GGA-PBEsol gives a neutral B interstitial in Ti₃ZnCN (P-3m1) (48 atoms per supercell, pure elements as reference) a formation energy of -0.6 eV.
HSE gives a S dopant on an O site in tetragonal zircon BiVO₄ (sublattice concentration 1/24) a substitution energy of 2.9 eV.